{"formula": "MnCrAl2B2", "sg": "C2/m", "xc": "r2SCAN", "remark": "doubtful: it includes the strain energy of another functional's geometry", "energy of mixing from MnAlB and CrAlB in the Cmmm structure [meV/atom]": 1.241}